Computed values

r²SCAN gives Zn2MnTa2O8 (C2/c) a bulk modulus of 145 GPa.
r²SCAN predicts that Hf₃SnC (Cmcm) has a lowest plasma frequency of any direction of 2.64 eV, a highest plasma frequency of any direction of 5.14 eV, a plasma frequency along a of 5.14 eV, a plasma frequency along b of 2.64 eV, a plasma frequency along c of 3.46 eV and a root-mean-square Fermi velocity of 5.07 10⁵ m/s.
Eliashberg theory (on r2SCAN's linear response, with PBEsol's spin-orbit correction) predicts that Pd3Te4 (C2/m) has a Sommerfeld coefficient γ in r2SCAN, with any correction for spin-orbit coupling of 10.62 mJ/(mol K²), a superconducting temperature by anisotropic Eliashberg theory in r2SCAN, with any correction for spin-orbit coupling of 0.6 K, an electron-phonon coupling λ of 0.48, a superconducting temperature by isotropic Eliashberg theory of 0.6 K, a London penetration depth without defects in r2SCAN, with any correction for spin-orbit coupling of 64 nm and a coherence length without defects in r2SCAN, with any correction for spin-orbit coupling of 835 nm. Experiment gives Pd1.5Te2 (alloy) a superconducting temperature of 2.21 K.
phonons at Γ and the response to a field (r2SCAN) predicts that CuZn2AlTe4 (I-42m) has a static permittivity, as AMSET was given it of 10.4 and a polar phonon's effective energy of 26 meV.